Calculated properties

rev-vdW-DF2 gives W$_{3}$MoSe$_{5}$Te$_{3}$ [P3m1] a cell parameter a of 3.386 Å, a c of 26.95 Å, a crystallographic density D$_{x}$ of 8.841 g/cc and a mean nearest-neighbour (NN) spacing of 2.611 Å. WC predicts that Ga$_{2}$AlAs$_{2}$Sb [P3m1] has a mean atomic volume of 25 Å3/atom. PET-MAD-S 1.6 (machine-learned potential) predicts that Mg$_{2}$Zn$_{4}$S$_{3}$Se$_{3}$ [P3m1] has an arithmetic mean of the Voigt and Reuss shear moduli of 25.67 GPa, a Young's modulus E in the Hill approximation of 67.52 GPa, a stiffness matrix element C11 of 98.20 GPa, a stiffness matrix element C12 of 44.82 GPa, a stiffness matrix element C13 of 36.03 GPa and a stiffness matrix element C33 of 118.2 GPa. PBE+D2 gives SnZnTe$_{2}$ [P$\bar{6}$m2] a mean atomic volume of 36 Å3/atom.